ion-pair production in the gas phase (e + C2H5Br → CH2Br⁺ + CH3⁻ + e), parent molecule: bromoethane
functional: r2SCAN-D4//ωB97X-D3(BJ)
remark: not checked against measurements
thermochemical threshold energy at 0 K: 12.38 eV

indium gallium oxide (amorphous, 1 In per 1 Ga), O atom (neighbours Ga at 1.84 Å (which has 5 O), In at 2.10 Å (5 O), In at 2.14 Å (6 O)), quenched, defect-free, sample ID 2, 1 eV broadening applied, energy calibrant: measured ZnO peak
functional: r2SCAN with a full core hole
remark: not checked against measurements; a learned potential made the glass
peak cross-section of the O K-edge absorption (1st of 3 peaks): 1.25 Mb
peak cross-section of the O K-edge absorption (2nd of 3 peaks): 0.85 Mb
peak cross-section of the O K-edge absorption (3rd of 3 peaks): 0.31 Mb